Calculated properties

Calculations on Ca on Hf's site next to Ti on Hf's site in monoclinic HfO2 (P21/c) (charge -1, spin 1/2, about C1 symmetry, nucleus: Hf with 7 O at 1.98 to 2.30 Å, 2.18 Å from the atom with the most spin) with DD-PBE0 on HSE06 geometries (remark: this charge is never the stable one; the isotropic part lacks core polarization) yield an isotropic hyperfine coupling constant of ¹⁷⁷Hf of -19.8 MHz and a dipolar ¹⁷⁷Hf hyperfine coupling constant T (A∥ = a_iso + 2T) of 0.70 MHz. Calculations on N adatom on the Mo(321) surface with an initial NH areal density of 14.4 nm⁻² (1.11 nm² cell) with r2SCAN+rVV10//rev-vdW-DF2 (remark: the same calculation in rev-vdW-DF2 missed its lab check on clean surfaces; the layer rearranges into a higher form than its reference, and a lower one may exist; the search may have missed a lower arrangement of the layer) yield a formation energy (reference species: NH3(g), H2(g)) of -0.09 eV and a change in adsorption energy relative to the clean surface (positive = weaker binding) of 0.77 eV. With RPBE//r2SCAN+rVV10, we obtain for the removal of one surface atom as CI4(g) on I-substituted H/4H-SiC(000-1) (one H atop each outermost C, 12.2 H per nm² replaced) (0.98 nm² cell) (remark: not checked against measurements; a rebuilt layer, which a real surface needn't reach; an upper bound; on the hexagonally stacked one of this polytype's two terraces) a lowest-energy removal cost among the sites examined, any ligands taken off the surface of 4.16 eV. With r2SCAN+rVV10, we obtain for polar orthorhombic (Pca21) HfO2 with Al on 6.25% of the cation sites and Ta on 6.25% of the cation sites ((001) film at -2% biaxial strain, one quasi-random Hf28Al2Ta2O64 cell, lowest unconstrained path found for polarization reversal in 32 formula units) (remark: not checked against measurements; the path passes a structure below both polar states) a polarization reversal barrier of 37.0 meV per formula unit. Calculations on Ca on Al's site next to Mg on Al's site in wurtzite AlN (P63mc) (charge +1, spin 3/2, about Cs symmetry, nucleus: Al with 4 N at 1.85 to 1.95 Å, 4.08 Å from the atom with the most spin, mean of 2 alike) with PBEsol on HSE06 geometries (remark: a state with opposed spins is lower; the ground state is unsure) yield a ²⁷Al quadrupolar coupling constant of 9.28 MHz and a Voronoi atomic spin population ρ of 0.002 electrons. With r2SCAN + Kubo-Greenwood on PBEsol geometries, we obtain for random substitution of iridium by chlorine in Ir (Fm-3m) (2.9 per 100 lattice sites, atoms at rest, averaged over directions) a residual (zero-temperature) resistivity of 14.7 μΩ-cm and a specific residual resistivity of the defects ρ0/c of 5.1 μΩ cm per % of sites. With DFT-HSE06, we obtain for Si_Ga defect near the interface between amorphous Al2O3 and the amorphous InGaZnO4 beneath it (0.3 Å into the amorphous InGaZnO4 from interface 2, at a site bonded to 5 O) (remark: one site in one model; a metastable level; involves a charge at which the stack's own anions bond to each other; not converged with the cell's size; an unsure charge correction; this method missed its lab check; includes rebonding) a configuration-coordinate difference ΔQ between the +3 and +2 charge states of 17.5 amu^½ Å. Calculations on an ordered monolayer of NbOI2-type NbOClBr with alternating Cl and Br bridges whose metals pair up across Cl (uniform polarization reversal at fixed lattice, s is the path length over all atoms) with r2SCAN+rVV10 (remark: not checked against measurements) yield a polar displacement of the metals along the metal-oxygen chain axis at s = 0.04 Å of 0.11 angstrom, a polar displacement of the metals along the metal-oxygen chain axis at s = 0.09 Å of 0.08 angstrom, a polar displacement of the metals along the metal-oxygen chain axis at s = 0.14 Å of 0.05 angstrom, a polar displacement of the metals along the metal-oxygen chain axis at s = 0.2 Å of 0.01 angstrom and a polar displacement of the metals along the metal-oxygen chain axis at s = 0.25 Å of 0.00 angstrom. Calculations on the gas-phase dissociative electron attachment e⁻ + ZrPh(OMe)3 → ZrPh(OMe)2⁻ + OCH3 with PBE0-D3(BJ)//ωB97X-D3(BJ) (remark: not checked against measurements; a ground state's spin is unsure) yield a thermochemical threshold at 0 K of 4.49 eV. With HSE06 on r2SCAN+rVV10 geometries, we obtain for antipolar orthorhombic (Pbca) ZrO2 co-doped with 3.12 cat.% Si and 3.12 cat.% Ti (stress-free, one quasi-random Zr30SiTiO64 cell) (remark: not checked against measurements) a calculated electronic band gap (counting any defect levels) of 4.63 eV. Calculations on an In atom (with a share of the trapped electrons; neighbours O at 2.18, 2.24, 2.25 and 2.36 Å; nearest metal In at 3.08 Å; 1.6 Å from the defect) at an O vacancy holding one H (charge -1; as H on metal; the missing O was bonded to 2 In and 2 Ga; nearest metals In at 1.6 Å, In at 2.0 Å, Ga at 2.2 Å, Ga at 3.0 Å and Ga at 3.3 Å) in amorphous indium gallium oxide with an atomic In:Ga ratio of 2:1 with HSE06 ΔSCF on r2SCAN geometries (remark: not checked against measurements; a learned potential made the glass; it may ionize in a larger cell; metals trap two of the electrons, and in HSE06 such forms are almost never as stable as charge +1; includes a lasting rearrangement of the glass; without the cell's charged background, about 0.2 eV higher per unit of positive charge) yield an In 3d core-level shift (CLS) from the mean In binding energy in the pristine film of -0.85 eV. Calculations on an oxygen–yttrium divacancy (VO–VY) in cubic Y2O3 (charge 0, spin 1/2, on the Y site with 6 O at a mean 2.28 Å, about C1 symmetry, nucleus: O with 3 Y at 2.28 to 2.39 Å, with the most spin) with DD-PBE0 on HSE06 geometries (remark: this charge is never the stable one) yield an isotropic hyperfine interaction with the oxygen-17 nucleus of -43.7 MHz, an anisotropic ¹⁷O hyperfine coupling constant b (A∥ = a + 2b) of -129 MHz, a ¹⁷O CQ of -15.6 MHz and a Voronoi atomic spin population ρ of 0.899 electrons. With RPBE//rev-vdW-DF2, we obtain for *NH3 + *Br → *NH2 + *HBr on ScSi(010) (Sc/Si-terminated, cell axes c < a < b) (remark: not checked against measurements) a reaction energy with each species adsorbed separately of 1.97 eV. With DFT-HSE06, we obtain for F on O's site next to a vacancy of O in α-quartz SiO2 (P3221) (net spin 0 μB at charge +3 and 1 μB at charge +2, in a metastable form at charge +2) (remark: one charge is never the lowest (negative U); the pair isn't bound at some charges; an unsure charge correction; one vibration describes it poorly; such barriers missed their lab check, and real ones can be far lower) a classical hole-capture energy barrier from the crossing of the configuration-coordinate curves, initial charge +2 of 0.40 eV. Calculations on Ta on 1L 1T-ZrS2 (one adsorbed atom) with transition-state theory on rev-vdW-DF2 with r2SCAN+rVV10's prefactor (remark: the same calculation in r2SCAN+rVV10 missed its lab check on barriers) yield a site-to-site jump frequency per path along the easiest direction at 25 °C of 0.00016 s⁻¹, a site-to-site jump frequency per path along the easiest direction at 100 °C of 0.32 s⁻¹, a site-to-site jump frequency per path along the easiest direction at 250 °C of 1900 s⁻¹ and a site-to-site jump frequency per path along the easiest direction at 400 °C of 230000 s⁻¹. Calculations on SiHCl* → SiCl* + H* on the Si/Ti-terminated C54-TiSi2(131) surface (lattice parameters a < b < c) with rev-vdW-DF2 (remark: not checked against measurements) yield a reaction energy with each species adsorbed separately of 0.33 eV. Calculations on the reaction Rh(EtCp)(chd)* + O* → Rh(chd)* + cyclo[C(CH2CH3)(O)CHCHCHCH]* on Rh(211) precovered with 7.9 O per nm² (1.78 nm² cell, chd: 1,3-cyclohexadiene) with r2SCAN+rVV10//rev-vdW-DF2 (remark: the same calculation in rev-vdW-DF2 missed its lab check on clean surfaces' barriers; the layer rearranges into a higher form than its reference, and a lower one may exist; an adsorbate's ring lies on the surface, and has nearly left its metal; the surface itself rearranges; DFT didn't follow the whole path; the slab's lower magnetic state isn't used) yield an activation energy relative to the separately adsorbed reactants of 1.68 eV. With ωB97M-V/SMD//B3LYP-D4, we obtain for H3O⁺-assisted hydrolysis of MoO2(OH)–OMoO2OH (a cluster mimicking MoO3) at the Mo–O bond in water (4 further explicit waters, etchant at 1 mol/L, hydrolysis) (remark: this method missed its lab check; includes the metal's uptake of water; the metal may hold too few waters; forms with a further bridge, which can be much lower, were left out) an Eel(reactant complex) − Eel(separated reactants) of -73.2 kJ mol⁻¹, a TS electronic energy relative to free reactants (Mo-O bond breaking) of -36.2 kJ mol⁻¹ and an electronic energy of the product complex relative to the isolated reactants of -53.5 kJ mol⁻¹. Calculations on [Cu(C2H3O2)3]2- in aqueous media (distorted T-shaped, singlet, ligand bound by 3 carboxyl O; ligand, in any protonation state: acetate) with ωB97M-V/SMD//B3LYP-D4 with no outer waters yield an E(HOMO) of -7.807 eV, a LUMO energy (may be a diffuse state) of 0.954 eV, a ΔE_solv (continuum model) of -785.6 kJ mol⁻¹ and a μ (center-of-mass origin) of 7.39 D. With DFT-r2SCAN, we obtain for the B–B complex (BGa–BGa) in wurtzite GaN (P6_3mc) (charge +1, C1 symmetry, atom: the defect's B with the longer distance to its nearest N, with 4 N as neighbours) (remark: further local modes may be missing) an ωE (stiffest axis, all other atoms clamped) of 697 cm⁻¹, an Einstein-oscillator wavenumber ν̃_E for one atom vibrating along its second-stiffest axis in an otherwise rigid lattice of 638 cm⁻¹ and a lowest vibrational wavenumber from the single-atom partial Hessian (all other atoms frozen) of 599 cm⁻¹. With DD-RSH-CAM, we obtain for Cd at the Al position (CdAl) in ordered AlSb0.5As0.5 (P-4m2) (an ordered alloy) a closest cadmium–arsenic distance, charge state 0 of 2.61 angstrom, a Δr(Cd) from the lattice site, q = 0 of 0.13 angstrom, a closest cadmium–arsenic distance, charge state -1 of 2.64 angstrom and a Δr(Cd) from the lattice site, q = -1 of 0.05 angstrom. With r2SCAN molecular dynamics, we obtain for the recoil ejection of CuCl from the surface of clean Cu(100) + 7.9 Cl/nm² (kick along the outward normal to the group CuCl as a whole with ligands that it shared with its neighbours, which has 8 Cu-Cu, 1 Cu-Cl and 3 Cl-Cu bonds to the surface and whose Cu lies 1.66 Å below the highest atom, 1.01 nm² cell at 0 K, one trajectory after a recoil of 6.533 eV) an E_kin,⊥(CuCl) at t = 15.45 fs of 5.79 eV, an E_kin,⊥(CuCl) at t = 31.66 fs of 4.61 eV, an E_kin,⊥(CuCl) at t = 48.14 fs of 4.03 eV, an E_kin,⊥(CuCl) at t = 68.43 fs of 3.61 eV, an E_kin,⊥(CuCl) at t = 85.9 fs of 3.25 eV and an E_kin,⊥(CuCl) at t = 107.22 fs of 2.80 eV. Calculations on an O atom (neighbours Zn at 1.97 Å (which has 5 O), In at 2.20 Å (6 O), In at 2.27 Å (4 O), In at 2.28 Å (5 O); 3.11 Å from the defect) at an O vacancy holding one H (charge 0; as H on metal; the missing O was bonded to 2 In and 2 Zn; nearest metals Zn at 1.9 Å, In at 2.0 Å, In at 2.0 Å, Zn at 2.3 Å and Zn at 3.1 Å) in amorphous 5:1:6 indium-gallium-zinc oxide with LAK on r2SCAN geometries (remark: not checked against measurements; a learned potential made the glass; it may ionize in a larger cell; this form is never the stable one in HSE06) yield an A_iso(¹⁷O) of -78.0 MHz, an oxygen-17 principal hyperfine parameter A of smallest magnitude of -62.0 MHz, a ¹⁷O hyperfine coupling Ayy (intermediate-magnitude principal value) of -62.0 MHz and a ¹⁷O hyperfine principal value (largest in magnitude) of -111 MHz. Calculations on gaseous Mn(MeCp)(CO)2 (name: dicarbonyl(methylcyclopentadienyl)manganese) with G0W0@ωB97X-D3(BJ)//ωB97X-D3(BJ) (remark: not checked against measurements; a ground state's spin is unsure) yield an ionisation energy of occupied level 25, counted from the highest, degenerate levels grouped of 24.1 eV, an ionisation energy of occupied level 26, counted from the highest, degenerate levels grouped of 27.2 eV and an ionisation energy of occupied level 27, counted from the highest, degenerate levels grouped of 34.2 eV. Calculations on magnesium and silicon co-doped AlN, hexagonal BN-like polymorph with planarity enforced, 8.33% and 8.33% of cation sites respectively (clamped to the wurtzite phase's (0001) plane at -2% biaxial strain, one quasi-random Al40Mg4Si4N48 cell) with r2SCAN+rVV10 yield a cell volume per cation of 18.33 Å^3, a ratio of lattice constants c/a of 1.496 and an in-plane film stress, averaged over the two in-plane directions (tensile > 0) of -47.3 GPa. With PBEsol on r2SCAN+rVV10 geometries, we obtain for a shorted capacitor of polar (Pca21) HfO2 (111) between Ru(0001) electrodes (6 cation planes thick, hcp Ru strained to fit the film, abrupt single-domain model, polarization counted from cubic fluorite, with 1/2 O added for each outermost cation at its top interface, polarized away from the top interface) (remark: not checked against measurements) an n-type Schottky barrier shift at the top interface with respect to the stoichiometric case of 0.50 eV. Calculations on a Si dangling bond (backed by three O) near the interface of SiO2 on Si0.75Ge0.25(110) strained to Si (4.3 Å into the amorphous SiO2 from interface 2, total charge 0, reaction: Si• + H2O → Si-OH + H) with HISS (remark: one path at one site in one model; an end point may not be fully relaxed; r2SCAN's zero-point terms may not suit the hybrids; not checked against measurements) yield an apparent activation energy relative to the separated neutral dangling bond and gas-phase H2O of 0.36 eV. Calculations on an H interstitial near where SiO2 meets the (1-100) face of GaN (0.1 Å into the amorphous SiO2 from interface 1, bonded to 1 O at charge +1, bonded to 1 Si at charge -1) with DFT-r2SCAN (remark: one site in one model; a metastable level in HSE06; the H stays a proton, with its electrons on the stack's own atoms; the same calculation in HSE06 missed its lab check) yield a 0/-1 CTL relative to the GaN VBM of 1.87 eV. Calculations on W on Si's site in diamond cubic Si (Fd-3m) (charge -1, spin 1/2, about D2d symmetry, nucleus: Si with 4 Si at 2.35 to 2.36 Å, 4.52 Å from the atom with the most spin, mean of 8 alike) with DD-PBE0 on HSE06 geometries yield a Voronoi atomic spin population ρ of 0.001 electrons. Calculations on gaseous RuF5 (name: ruthenium pentafluoride) with G0W0@ωB97X-D3(BJ)//ωB97X-D3(BJ) (remark: not checked against measurements) yield an ionisation energy of occupied level 13, counted from the highest, degenerate levels grouped of 19.4 eV, an ionisation energy of occupied level 14, counted from the highest, degenerate levels grouped of 36.7 eV and an ionisation energy of occupied level 15, counted from the highest, degenerate levels grouped of 37.6 eV. Calculations on S added to a threefold-coordinated Si atom (bonded to three O) near the interface of SiO2 with the polar surfaces of 4H-SiC (4.6 Å into the amorphous SiO2 from interface 1, the Si face, (0001), of 4H-SiC against SiO2) with DFT-HSE06 (remark: one site in one model; this method missed its lab check) yield a one third of the trace of the 33S hyperfine tensor A, atom with the most spin, charge state 0 of 17.4 MHz. Calculations on Au (Fm-3m) (in tension along [111], other stresses relaxed) with DFT-r2SCAN (remark: past the first instability in r2SCAN) yield a tensile Cauchy stress σ at a strain of 5% of 3.51 GPa.